Computed values

Task: estimate the r2SCAN with HSE06 band edges + a polaron self-interaction correction result for Ca on Hf's site in HfZrO4 (space group P21) (an ordered alloy) (remark: a charge may not be stable).
Answer: ZPL (e⁻ capture at q = -1) 4.63 eV, structural relaxation energy after a defect of charge -1 captures an electron 1.11 eV, average phonon energy for electron capture in charge state -1 54 meV, lower-bound Huang-Rhys factor for capture of an electron by the defect with charge -1 20.7, classical nonradiative multiphonon (NMP) barrier for electron capture in charge state -1 2.77 eV and spectral width of the emission at T = 300 K (e⁻ capture, initial q = -1) 0.65 eV

Task: estimate the rev-vdW-DF2 result for an ordered monolayer of the carboxylic acid C12H22O2 (R-COOH → RCOO* + ½ H2, R = undec-10-enyl) on bare Au(111) surface (4.58 molecules per nm², 1 per cell) (remark: not checked against measurements; without the herringbone reconstruction).
Answer: per-molecule reaction energy ΔE_r (from the uncoated surface and gaseous reactant, ΔE_r < 0 favorable) -0.54 eV, reaction energy per unit area relative to the uncoated surface and gas-phase molecules (negative = favorable) -2.5 eV/nm² and Φ_bare 5.44 eV

Q: What does LAK on r2SCAN geometries give for an O atom (bonded to 3 In and 1 Ga; to 2 In and 1 Ga without the defect; 3.14 Å from the defect) at an O vacancy holding two H (charge 0; as one H on metal and a hydroxyl; the missing O was bonded to 3 In; nearest metals In at 2.0 Å, In at 2.2 Å, In at 2.3 Å, Zn at 3.0 Å and In at 3.2 Å) in amorphous InGaZnO4 (a-InGaZnO4) (remark: such values missed their lab check; a learned potential made the glass; includes a lasting rearrangement of the glass; the sign means little, as η is near 1)?
A: The nuclear quadrupole coupling constant C_Q of ¹⁷O is 1.86 MHz.

Task: estimate the r2SCAN-D4/SMD//B3LYP-D4 result for the cleavage of the Si–Si bond in the Si cluster model SiH(SiH3)2-SiH3 by aqueous HF2⁻ (6 further explicit waters, etchant at 1 mol/L, associative path) (remark: this method missed its lab check).
Answer: Gibbs free energy of the reactant complex relative to the separated reactants at 25 °C 32.4 kJ/mol, relative Gibbs energy of TS1 (Si-F formation, 25 °C, separated reactants taken as zero) 86.2 kJ/mol, ΔG(INT1, adduct) at 25 °C relative to separated reactants 75.0 kJ/mol, free energy of intermediate 2, with the bond cleaved and a new group on the centre, relative to the isolated reactants at 25 °C 124.5 kJ/mol, Gibbs free energy change at 25 °C from the separated reactants to the third transition state (2 H transfers) 125.8 kJ/mol and relative Gibbs energy of the post-reaction complex (25 °C, separated reactants as zero) -23.0 kJ/mol

Task: estimate the r2SCAN+rVV10 result for the etch step (*O)3Si(OH) + HF(g) + NH3(g) → (*O)2SiF(OH) + *OH + NH3(g) (HF breaking the Si-O back bond, with NH3 as the proton's relay) on amorphous SiO2 with 2.1 OSiMe3 and 2.1 OH per nm² (at the Si that starts bonded to O at 1.60, O at 1.61, O at 1.62 and O at 1.65 Å, whose 1.61 Å bond breaks, 1.45 nm² cell) (remark: one patch of a glass that a learned potential made; one site of one small amorphous model).
Answer: change in supercell dipole along the outward surface normal, from the pre-reaction surface to the post-reaction surface free of gaseous products 0.09 e Å

Q: What does r2SCAN+rVV10 give for a neutral Sb atom on P's site in InP(110) clean surface (1.47 nm² cell)?
A: The Sb Bader charge, top atomic layer is -0.39 e, the q_Bader(Sb), second atomic layer is -0.57 e, the Bader charge of Sb in the third atomic layer is -0.61 e, the Bader charge of the Sb atom in the fourth atomic layer is -0.58 e and the q(Sb) from Bader partitioning, layer 6 is -0.59 e.

Q: What does HSE06 ΔSCF on r2SCAN+rVV10 geometries give for an N atom (in C8H24N4Ta; bonded to 2 C and Ta; N-C 1.45 Å, N-Ta 2.03 Å) of the adsorbed product of the step O-H* + Ta(NMe2)5 → O-Ta(NMe2)4* + HNMe2 on hydroxyl-covered wurtzite-type ZnO(0001) bearing 5.6 bridge-bonded OH groups per square nanometer (coverage 0.92 per nm²) (remark: not checked against measurements; the slab has an unscreened polarization field; the product may have lower forms)?
A: The core-level N 1s binding-energy shift relative to N bonded to 2 C and Ta in gaseous Ta(NMe2)5, a mean over 5 such atoms is -2.27 eV.

Q: What does HSE06-D3(BJ)//r2SCAN+rVV10 give for the reaction O-H* + O-TiCl3* → (O)2TiCl2* + HCl (later ligand exchange; following O-H* + TiCl4 → O-TiCl3* + HCl; the grafted Ti is bonded to two O and one OH of the surface) on hydroxylated m-HfO2(001) with 7.6 bridging OH per nm² (1.06 nm² cell)?
A: The theoretical thin-slab band gap including surface states before the reaction is 4.09 eV, the position of the slab's highest filled level on the vacuum scale prior to the reaction step is -8.38 eV, the position of the initial slab's lowest empty electronic state relative to E_vac is -4.29 eV, the theoretical E_gap (thin slab, incl. surface states, after reaction, any gas product removed) is 3.72 eV, the slab HOMO energy vs. vacuum after reaction (any gas-phase product removed) is -7.64 eV and the vacuum-aligned lowest empty level of the slab after reaction and purge of any gaseous product is -3.92 eV.

Q: What does DFT (r2SCAN) give for wurtzite-structure AlN containing 12.5 at.% strontium and 12.5 at.% hafnium relative to total cations (stress-free, one quasi-random Al36Sr6Hf6N48 cell)?
A: The static dielectric constant perpendicular to c at fixed strain is 9.90 and the static dielectric constant along c at fixed strain is 11.70.

Task: estimate the r2SCAN + transition-state theory result for an O vacancy capturing one H in amorphous In-Sb-O (In:Sb = 5:1) (mean over sites) (remark: a learned potential made the glass; not checked against measurements; in r2SCAN it would probably ionise first at some sites).
Answer: log10 rate constant (s⁻¹) at 100 °C for transfer of H from metal to oxygen forming OH, lowest-barrier path, charge state +1 2.4, log10 rate constant (s⁻¹) at 250 °C for transfer of H from metal to oxygen forming OH, lowest-barrier path, charge state +1 5.3 and log10 rate constant (s⁻¹) at 400 °C for transfer of H from metal to oxygen forming OH, lowest-barrier path, charge state +1 7.1

Task: estimate the ωB97M-V/SMD//B3LYP-D4 result for the aqueous cleavage of the Si-N bond of Si(OSi(OH)3)(OH)2-NHSiH3 (a cluster model of nitride with silica on it) by two HF (3 further explicit waters, etchant at 1 mol/L, its parts already together, associative path) (remark: this method missed its lab check; ωB97M-V's Si-N barriers are far below those from measured etch rates).
Answer: gas-phase electronic energy component of the Gibbs free energy of activation at 25 °C -40.7 kJ/mol, implicit-solvent correction to the activation free energy at 25 °C -7.4 kJ/mol, zero-point component ΔE_ZPE of the Gibbs activation energy at 25 °C 16.6 kJ/mol, ΔH_therm contribution to ΔG‡(25 °C) -3.3 kJ/mol and entropy correction (-TΔS) to the Gibbs activation energy at 25 °C 64.6 kJ/mol

Task: estimate the rev-vdW-DF2 result for atomic oxygen on Pt(111) (the most weakly bound atom of an adsorbed layer of 10.6 O atoms/nm² (5 per cell), with the others left on the surface, most stable site) (remark: the layer reconstructs the surface, and other reconstructions may be lower).
Answer: largest O-induced displacement of a host atom (all O atoms in the cell combined) 1.64 Å and host deformation energy E_def (per cell, all O atoms combined) 4.54 eV

Q: What does PBEsol at r2SCAN's lattice give for a Ti atom occupying a Mg lattice site neighboring an interstitial H atom in rock-salt magnesium oxide (charge 0, C3v symmetry)?
A: The bond length r(H–Ti) in the defect centre is 1.619 Å.

Task: estimate the LAK on r2SCAN geometries result for the nearest metal to an H on metal at interstitial H (charge -1) in amorphous In-Ga-Zn-O (In:Ga:Zn = 2:1:2) (remark: such values missed their lab check; a learned potential made the glass; some sites include a lasting rearrangement of the glass; most sites probably have a lower form).
Answer: mean absolute ⁶⁷Zn quadrupolar coupling constant C_Q over 16 sites where that atom is Zn 19.7 MHz, ⁶⁷Zn C_Q magnitude (min of 16 Zn sites) 5.3 MHz, upper end of the range of ⁶⁷Zn C_Q magnitudes across 16 sites occupied by zinc 38.1 MHz, 1σ variation over 16 Zn sites in the unsigned ⁶⁷Zn NMR quadrupolar coupling C_Q 8.2 MHz, size of the quadrupole coupling C_Q of ⁶⁷Zn, mean over the 12 sites where it's bonded to 3 O and 1 H 18.3 MHz and size of the quadrupole coupling C_Q of ⁶⁷Zn, mean over the 4 sites where it's bonded to 4 O and 1 H 24.0 MHz

Task: estimate the rev-vdW-DF2//r2SCAN+rVV10 result for the etch step SOCl2(g) → 2 Cl (each on 1 Si) + SO (on 1 C and 1 Si) (SOCl2 breaking its S-Cl bond) on unpassivated 4H-SiC(11-20) (1.07 nm² cell) (remark: not checked against measurements).
Answer: E(product) − E(separated reactants) -3.56 eV

Task: estimate the RPBE result for Mn diffusion within the Σ5 symmetric tilt grain boundary with (310) boundary plane and [001] tilt axis in fcc Cu (remark: the same calculation in r2SCAN missed its lab check).
Answer: solute segregation energy from the preferred site in bulk copper (negative for binding) -0.37 eV